Within WC, tetragonal Cd3SeTe2 (space group I4/mmm) is found to have a lowest Γ-point phonon frequency excluding acoustic modes (imaginary reported as negative) of 17.52 cm^-1.
monoclinic MnCoNiAu6 (space group Cm) was studied in PBEsol, where its formation energy from the elements equals 0.08 eV per atom.
Within PET-MAD-S 1.6 (machine-learned potential), rhombohedral NaLi3Au4Br8 (space group R-3m) (biaxial ε_∥ = +2.4%, (0001) plane) is found to have an atomic volume of 29.0 Å3/atom.
Within BEEF-vdW, cubic NbCoCu4 (space group F-43m) (biaxial ε_∥ = +3%, (001) plane) (remark: doubtful: the average over energy may be far from the value at the Fermi level itself, and can even change the other way) is found to have a DOS within ~0.2 eV of E_F of 0.403 states/eV per atom.
Within OFR2, hexagonal Ti2ZrC (space group P63/mmc) (in the Ti2AlC lattice) is found to have a DOS within ~0.2 eV of E_F of 0.606 states/eV per atom.
Within HSE06, cubic Ba4Al6O12Te (space group I-43m) is found to have a calculated smallest valence-to-conduction band gap at the same k-point of 3.740 eV.
triclinic C10H6F6N2O2 (space group P-1) was studied in rVV10 (remark: doubtful), where its electron effective mass m* equals 2.25 mₑ.
monoclinic Ga4AlSb5 (space group Cm) was studied in PET-MAD-S 1.6 (machine-learned potential), where its bulk modulus equals 49 GPa.
Within LDA, rhombohedral Co2PtAl4 (space group R-3m) is found to have a DOS within ~0.2 eV of E_F of 0.371 states/eV per atom.
Within PBEsol, hexagonal Mn4GeC2As (space group P-6m2) is found to have a magnetization M of 0.84 Bohr magnetons per atom.
Within r²SCAN, cubic CeNi2In (space group Fm-3m) is found to have an atomic volume of 17.5 Å3/atom.
hexagonal Sc3C2Ge (space group P63/mmc) (biaxial ε_∥ = -1.5%, (11-20) plane) was studied in PBEsol, where its a-axis length equals 3.231 angstrom, its lattice constant c equals 19.45 angstrom, its density equals 4.306 g/cm^3, its nearest-neighbor distance averaged over all atoms equals 2.353 angstrom, its shortest Ge–neighbor distance in the first coordination shell equals 2.961 angstrom and its longest Ge bond length in the first coordination shell equals 3.306 angstrom.